Within HSE06 hybrid DFT, monoclinic Al2 Ge1 Mg1 Te3 Zn1 [P2_1, No. 4] (carriers: holes) is found to have a m_h* in the lightest direction (HSE06) of 0.20 m0, a largest principal hole effective mass (HSE06) of 3.43 m0, an assured hole density-of-states effective mass (HSE06) of 0.61 m0, a hole Fermi surface complexity factor (HSE06) of 1.6, an assured hole complexity factor calculated with the HSE06 hybrid functional of 1.6 and a minimum same-k energy spacing between the topmost valence band and the next near the valence band maximum in HSE06 of 0.11 eV.
In5Al3Te12 [P1] (carriers: holes) was studied in HSE06 hybrid DFT, where its m_h* in the lightest direction (HSE06) equals 0.24 m0, its largest principal hole effective mass (HSE06) equals 1.78 m0, its assured hole density-of-states effective mass (HSE06) equals 0.58 m0, its hole Fermi surface complexity factor (HSE06) equals 1.2, its assured hole complexity factor calculated with the HSE06 hybrid functional equals 1.2 and its minimum same-k energy spacing between the topmost valence band and the next near the valence band maximum in HSE06 equals 0.29 eV.
Within HSE06 hybrid DFT, triclinic CH3NH3TlGe2Cl6 [P1, No. 1] (carriers: holes) is found to have a m_h* in the lightest direction (HSE06) of 0.54 m0, a largest principal hole effective mass (HSE06) of 1.96 m0, an assured hole density-of-states effective mass (HSE06) of 0.97 m0, a hole Fermi surface complexity factor (HSE06) of 1.2, an assured hole complexity factor calculated with the HSE06 hybrid functional of 1.2 and a minimum same-k energy spacing between the topmost valence band and the next near the valence band maximum in HSE06 of 1.39 eV.
orthorhombic Ag1 Al3 As1 P1 S2 [Pmc2_1, No. 26] (carriers: holes) was studied in HSE06 hybrid DFT, where its m_h* in the lightest direction (HSE06) equals 0.24 m0, its largest principal hole effective mass (HSE06) equals 5.96 m0, its assured hole density-of-states effective mass (HSE06) equals 1.08 m0, its hole Fermi surface complexity factor (HSE06) equals 2.3, its assured hole complexity factor calculated with the HSE06 hybrid functional equals 2.3 and its minimum same-k energy spacing between the topmost valence band and the next near the valence band maximum in HSE06 equals 0.05 eV.
Within HSE06 hybrid DFT, orthorhombic Be3 Cd1 Se8 Zn4 [Cmm2, No. 35] (carriers: holes) is found to have a m_h* in the lightest direction (HSE06) of 0.53 m0, a largest principal hole effective mass (HSE06) of 0.82 m0, an assured hole density-of-states effective mass (HSE06) of 0.52 m0, a hole Fermi surface complexity factor (HSE06) of 0.8, an assured hole complexity factor calculated with the HSE06 hybrid functional of 0.8 and a minimum same-k energy spacing between the topmost valence band and the next near the valence band maximum in HSE06 of 0.10 eV.
Within HSE06 hybrid DFT, rhombohedral Al1 Ge1 Se1 [R-3m, No. 166] (carriers: holes) is found to have a m_h* in the lightest direction (HSE06) of 0.18 m0, a m*_DOS,h (HSE06) of 0.72 m0, an assured hole density-of-states effective mass (HSE06) of 0.72 m0, a hole Fermi surface complexity factor (HSE06) of 4.2, an assured hole complexity factor calculated with the HSE06 hybrid functional of 4.2 and a minimum same-k energy spacing between the topmost valence band and the next near the valence band maximum in HSE06 of 0.18 eV.
orthorhombic Be3 Se2 Te1 [Cmc2_1, No. 36] (carriers: holes) was studied in HSE06 hybrid DFT, where its m_h* in the lightest direction (HSE06) equals 0.38 m0, its largest principal hole effective mass (HSE06) equals 0.97 m0, its assured hole density-of-states effective mass (HSE06) equals 0.52 m0, its hole Fermi surface complexity factor (HSE06) equals 0.9, its assured hole complexity factor calculated with the HSE06 hybrid functional equals 0.9 and its minimum same-k energy spacing between the topmost valence band and the next near the valence band maximum in HSE06 equals 0.08 eV.
Within HSE06 hybrid DFT, monoclinic Ag1 Al1 Be1 Te3 [P2_1, No. 4] (carriers: holes) is found to have a m_h* in the lightest direction (HSE06) of 0.35 m0, a largest principal hole effective mass (HSE06) of 0.88 m0, an assured hole density-of-states effective mass (HSE06) of 0.53 m0, a hole Fermi surface complexity factor (HSE06) of 0.9, an assured hole complexity factor calculated with the HSE06 hybrid functional of 0.9 and a minimum same-k energy spacing between the topmost valence band and the next near the valence band maximum in HSE06 of 0.04 eV.